Simulation summary

Calculations on Co4AgSn5 (space group P4/mmm) with HSE yield a net magnetic moment μ of 0.8 Bohr magnetons per atom.